First-principles data

Crystal, Space group, System, Functional, Remark, Result
isolated In atom on a suspended pristine 1T-SnS2 monolayer, -, -, r2SCAN+rVV10, this method missed its lab check; a lower state that displaces an atom of the sheet isn't counted, "formation energy at the most stable site, referenced to bulk In 0.37 eV"
diamond cubic Si, Fd-3m, "N on Si's site next to Pt on Si's site, net spin 0 μB at charge +1 and 1 μB at charge 0", r²SCAN, one charge is never the lowest (negative U); such values missed their lab check, "Franck–Condon shift dFC in charge state +1, from the geometry of charge state 0 0.10 eV; S (q = +1, from the q = 0 geometry) 4.4; effective phonon energy at charge +1, +1/0 configuration coordinate 22 meV; Franck–Condon shift dFC in charge state 0, from the geometry of charge state +1 0.08 eV; S (q = 0, from the q = +1 geometry) 3.5; effective phonon energy at charge 0, +1/0 configuration coordinate 22 meV"
"β-Si3N4(0001) bearing 6.0 OH and 6.0 NH per nm², following the adsorption of 0.7 HF per nm²", -, "reaction HF(g) → HF(surface, split or whole), 1.50 nm² surface cell", HSE06//r2SCAN+rVV10, not checked against measurements; the starting surface has a lower form, "integral reaction energy at this coverage, averaged from zero coverage -0.85 eV"
amorphous In-Ga-Zn oxide (In:Ga:Zn = 3:2:1), -, "In atom (with a share of the trapped electrons; neighbours O at 2.05, 2.23, 2.25 and 2.27 Å; nearest metal Ga at 2.84 Å; 1.78 Å from the defect) at an O vacancy with one H 2.0 Å away (charge -1; as H on metal; the missing O was bonded to 3 In and 1 Ga; the metals nearest to the vacant site are Ga at 1.8 Å, In at 1.8 Å, In at 2.2 Å, In at 2.4 Å and Ga at 3.8 Å)", HSE06 ΔSCF on r2SCAN geometries, "not checked against measurements; a learned potential made the glass; it may ionize in a larger cell; metals trap two of the electrons, and in HSE06 such forms are almost never as stable as charge +1; without the cell's charged background, about 0.2 eV higher per unit of positive charge", In 3d core-level shift (CLS) from the mean In binding energy in the pristine film -0.85 eV
gas-phase ion-pair formation e⁻ + GaMe3(thf) → GaMe2(thf)⁺ + CH3⁻ + e⁻, -, thf: tetrahydrofuran, B2GP-PLYP-D3(BJ)//ωB97X-D3(BJ), not checked against measurements, thermodynamic energy threshold E_thr at 0 K 7.93 eV
"an SnS-type monolayer of Ge2STe (Ge and S above, Ge and Te below)", -, "lowest form kept from a search in a 2×2 cell, on the polar form's lattice, space group Cmm2", r2SCAN+rVV10, "not checked against measurements; the gap closes away from the polar form, so it's sensitive to the k-mesh; only roughly relaxed, and may have returned to the polar or another known form", energy difference ΔE relative to the polar phase 78.00 meV per 4-atom cell
3C-SiC, -, "Si self-interstitial, 3C polytype, charge +2, spin 1, about C3v symmetry, nucleus: Si with 4 C at 1.82 to 2.01 Å and 1 Si at 2.38 Å, 2.38 Å from the atom with the most spin, mean of 3 alike", HSE06, the ground state is unsure; the cell is far too small for this state; the isotropic part lacks core polarization, isotropic hyperfine interaction with the ²⁹Si nucleus -2.30 MHz; axial component b of the ²⁹Si hyperfine tensor (A∥ = a + 2b) -0.67 MHz
a single Ta adatom at a B step (with a triangular microfacet) of Pt(111), -, -, transition-state theory on RPBE with PBEsol's prefactor, "the same calculation in r2SCAN+rVV10 missed its lab check on barriers; the adatom is metastable, as it's lower once it enters or rearranges the surface", terrace site-to-site jump frequency per path at 25 °C 3.7e+09 s⁻¹; terrace site-to-site jump frequency per path at 100 °C 1.5e+10 s⁻¹; terrace site-to-site jump frequency per path at 250 °C 6.8e+10 s⁻¹
pristine RuAl(110), -, "ordered monolayer of the carboxylic acid C13H26O2 (R-COOH → RCOO* + ½ H2, R = dodecyl), packing density 5.32 molecules/nm², 2 per supercell", BEEF-vdW on rev-vdW-DF2 geometries, not checked against measurements; r2SCAN+rVV10's magnetism here may be an artefact, energy change per molecule on reaction of the gas with the uncoated surface (negative if energy is released) -1.58 eV; Φ_bare 4.91 eV
Ga3AlP4, P-43m, "Ce on Al's site, an ordered alloy, in the growth that favours it most, with chemical potentials relative to the elements of -3.47 eV for Ce and -1.4 eV for Al", r2SCAN with HSE06 band edges, not converged with the cell's size; not checked against measurements, formation energy at the VBM for charge state -1 5.61 eV
acid dissociation [Ca(C4H4O6)(H2O)5] ⇌ [Ca(C4H4O6)(OH)(H2O)4]⁻ + H⁺ in water, -, "ligand, in any protonation state: L-tartrate", ωB97M-V/C-PCM//B3LYP-D4 with no outer waters and a literature proton hydration energy, the same calculation in ωB97M-V/SMD missed its lab check, acid ionization constant (pK_a) at 25 °C 14.8
Al-site Ga near the a-Al2O3/a-InGaZn4O7 interface, -, "site in the amorphous Al2O3 film, 5.1 Å off interface 2, CN = 5 (O)", TASK, one site in one model; shallow levels aren't counted, most stable charge state over the full EF range of the a-InGaZn4O7 bandgap 0.00 e
TaN, P-62m, "dissolved Ga, rich limits set by the pure elements or spontaneous vacancies, ignoring other compounds", PBEsol on r2SCAN geometries, not checked against measurements; may not be converged with the cell's size; this route is in doubt, "activation energy for interstitial diffusion at equilibrium under Ta-rich conditions, referenced to the most stable site 7.56 eV; activation energy for interstitial diffusion at equilibrium under N-rich conditions, referenced to the most stable site 10.25 eV"
α-quartz SiO2, P3221, "H in an interstitial position next to Zr on the Si site, total magnetic moment 1 μB for q = 0 and 0 μB for q = -1, metastable configuration at q = 0", HISS + one-dimensional multiphonon theory with HSE06 coupling, "one charge is never the lowest (negative U); one vibration describes it poorly; depends on where the coupling is taken; such values missed their lab check badly, and real capture can be far faster", "σn (direct multiphonon, 300 K, q = 0) 3.3e-15 cm²"
bilayer model 2 of a-SiO2 on top of a-InGaZnO4, -, Si atom (bonded to 3 O at 1.59 to 1.60 Å and 1 F at 1.61 Å; bonded to the added F; 3.4 Å into the amorphous SiO2 from the interface) at an O vacancy with added 2 F (charge 0; 1.8 Å into the amorphous SiO2 from the interface) in a stack, PBEsol ΔSCF on HSE06 geometries, atoms' shifts narrowly missed their lab check; one small model of the interface; the frozen core made Si's shifts 12% too large in test molecules, "Si 2p BE shift (reference: mean peak position inside the amorphous SiO2, defect absent) -0.04 eV; Si 2p initial-state shift with respect to the average binding energy in the interior of the amorphous SiO2 without the defect -0.06 eV; Si 2p final-state shift, referenced to the mean peak position in the interior of the pristine amorphous SiO2 0.02 eV"
"Sc-substituted TaSi2(10-12) (Si-terminated, one Si → Sc, site depth 4.2 Å)", -, -, BEEF-vdW on rescaled rev-vdW-DF2 geometries, the same calculation in rev-vdW-DF2 missed its lab check on pure metals, formation energy of substitutional Sc on the Si site (referenced to the elemental solids) 1.37 eV